Computed values

C8H6N2S6 (P21/c) (at 0.5 GPa) was studied in LDA, where its hole conductivity effective mass (directional harmonic mean) equals 1.028 m₀.
Fe2MnB2 (No. 127) was studied in LDA, where its elastic modulus C13 equals 239.5 GPa, its elastic modulus C33 equals 302.7 GPa, its elastic modulus C44 equals 229.6 GPa, its highest spin magnetic moment among all atomic sites equals 1.288 Bohr magnetons, its MAE per atom (> 0 for easy axis) equals 0.004 meV atom⁻¹ and its volumetric magnetocrystalline anisotropy K_mc (positive for easy axis, negative for easy plane) equals 0.085 MJ/m³.